Calculated properties

formula, symmetry, case, method, remark, work function [eV]
LaZn2GaAl, -, "(100) surface slab, t_film ≈ 10 Å, surface ∥ parent {100}_tet, In replacing the outermost Al", HSE06, -, 4.0
Mg2Pd4Sn3, C2/m, "(001) surface, 9.1 Å film", PBEsol, -, 4.7
Hf2Mo3Si4, #14, "(010) surface plane, t_film = 13.4 Å", r2SCAN, -, 3.8
Nb11W, #71, "(001) surface plane, t_film = 4.9 Å", PBEsol, -, 3.7
SmCo2Si2, #139, "(101) surface plane, t_film = 3.6 Å", PBEsol+SOC, -, 4.7
Sr3Au2In7, #12, "(100) surface plane, t_film = 5.0 Å", PBEsol, -, 3.6
In3Se4, #12, "(110) surface plane, t_film = 7.6 Å", HSE06, -, 4.3
LiTl2TiCl6, #148, "(10-10) surface plane, t_film = 8.0 Å", LDA, -, 4.3
Ta2Te3, #12, "2D slab, number of layers: 1", r2SCAN+D3(BJ)-ATM, -, 4.7
ScHfIrCu, #216, "(110) surface plane, t_film = 6.8 Å", r2SCAN, -, 3.9
Ti4Ru5Ge, #123, "(101) surface plane, t_film = 6.0 Å", PBEsol, -, 3.8
MnFe4Co, P3m1, "(11-20) surface, 3.6 Å film", HSE06, "doubtful: a missing or small moment may come from starting with too little spin, or none", 4.2
Zr3Fe, #123, "(110) surface plane, t_film = 4.5 Å", HSE06, -, 3.7
Ta3Pt4, -, "(110) surface slab, thickness ≈ 7 Å, Ti substituted for the outermost Ta", r2SCAN, -, 4.7
Y2ZrAs3, #139, "(110) surface plane, t_film = 11.2 Å", PBEsol, -, 3.7
CrAu8Ag2, P-1, "(001) surface, 7.6 Å film", r2SCAN, not the ground state, 4.8
CaY2As2, #127, "(100) surface plane, t_film = 3.9 Å", r2SCAN+D3(BJ), -, 3.2
Sr2Ag2In, -, "(101) film, about 9 Å thick (on the ordered crystal's own axes)", rev-vdW-DF2, -, 2.8
Zr4CoPt, #124, "(101) surface plane, t_film = 8.3 Å", v2-sregTM, -, 3.7
TiNi2Cu, #123, "(110) surface plane, t_film = 4.3 Å", vdW-DF3-opt1, -, 4.7
ScNbRuRh, #216, "(110) surface plane, t_film = 13.4 Å", r2SCAN+D3(BJ)-ATM, -, 4.3
MoAlSb, #107, "(100) surface plane, t_film = 3.4 Å", HSE06, -, 4.3
W6Ag, -, "(110) surface slab, approx. thickness: 8 Å, orientation: {521} (parent cubic basis), substitution: Re for outermost W", HSE06, -, 4.4
ScRhCuAl, #216, "(110) surface plane, t_film = 13.1 Å", PBEsol, -, 4.0